LuTiB₂O₆ (R3̄, rhombohedral) / SCAN / theoretical band gap 0.0 eV
Cd₂HgSeTe₂ (P3m1, trigonal), selenium-site bromine (Br(Se)), sublattice concentration 1/4 / MACE-MPA-0 (machine-learned potential) / substitution energy 0.0 eV
ordered Sn₀.₂Si₀.₈C (P3m1, trigonal) / PBE / energy of formation 0.1 eV per atom
β-cristobalite silicon(IV) oxide(110) surface (I4̄2d, tetragonal), 8.8-Å-thick slab / MACE-MPA-0 (machine-learned potential) / surface energy 1.9 J/m² [measured: SiO2 (amorphous): mean surface energy 0.26 J/m² (siloxane (Si-O-Si) surface)]
ordered Mg₀.₅Zn₀.₅Cl₂ (C2/m, monoclinic), isolated sheet, 1 layer thick / PBE0@PBE / theoretical band gap 6.9 eV
rock-salt caesium chloride (Fm3̄m, cubic), neutral cesium vacancy defect (Vac(Cs)), periodic cell with 32 atoms / r2SCAN / largest spin moment on one atom 0.102 μB
MgBrI, iodine-site tellurium (Te(I)) in a sheet, sublattice concentration 1/12 / PBEsol / work function 5.6 eV
Au (Fm-3m) / PBEsol / density of states within about 0.4 eV of the Fermi level 0.295 states/eV per atom